DFT results

HSE06@PBE run on Sn₃Se₂S₄ in P1̄ finished: calculated smallest direct gap = 1.948 eV
MS0 run on SrNiH₆ in R3̄m, Hᵢ (q = 0) center, pure-element reservoirs, 32-atom supercell (remark: doubtful: it includes the strain energy of another functional's geometry) finished: formation energy = 1.42 eV